Simulation summary

| Crystal | Functional | Shortest Sb–H bond distance between the central atom and a ligand [Å] | Longest Sb–H distance from central atom to ligand [Å] | Sb-N bond distance, center to ligand [Å] | IAO charge on the central Sb [e] | Bader charge of the central Sb atom [e] |
|---|---|---|---|---|---|---|
| gaseous SbH2(NEtMe) | PBE0-D3(BJ) | 1.713 | 1.729 | 2.030 | 0.57 | 1.20 |